Simulation summary

the ZnCu5 (10-10) surface (space group P-3m1, #164) (film 8.8 angstroms in thickness) was studied in PBE, where its work function equals 4.43 eV.
A sheet of MoSeS (space group C2/m) (1 layer) was studied in PBE+D3(BJ), where its E_vac − E_VBM equals 5.52 eV.